Computed values

Pb2BeO3 (space group R32, no. 155) was studied in DFT-r2SCAN, where its formation enthalpy equals -1.71 eV atom⁻¹.